First-principles data

ScTiIr (P31m, trigonal), neutral missing Ir atom (9-fold site), simulation box of 27 atoms
functional: MVS
density of states within about 0.4 eV of the Fermi level: 0.925 states/eV per atom

UAsSb (P4/nmm, tetragonal), neutral Sb on the As site, simulation box of 24 atoms
functional: SOGGA11
density of states within about 0.4 eV of the Fermi level: 1.983 states/eV per atom
spin polarisation near the Fermi level: 0.40 %
largest spin moment on one atom: 1.681 μB